DFT results

MgFe2MnN (P4/mmm) | PET-OMat-S (machine-learned potential) | stiffness matrix element C44 57.35 GPa | ν_VRH 0.085 | polycrystalline longitudinal sound velocity 4.832 km/s | transverse wave speed c_T in a polycrystalline solid 3.254 km/s | Θ_D (elastic) 473.1 K